## NpAsS [P4/nmm, No. 129]
HISS results
calculated energy band gap: 0.00 eV